DFT results

1. hexagonal GaInO3 [P63/mmc]: DFT (r2SCAN) shear modulus (Hill average) 82.96 GPa, Young's modulus (Hill average) 218.3 GPa, Poisson's ratio (Hill average) 0.316, longitudinal speed of sound in a polycrystal 6.777 km/s, transverse speed of sound in a polycrystal 3.516 km/s, elastic Debye temperature 518.9 K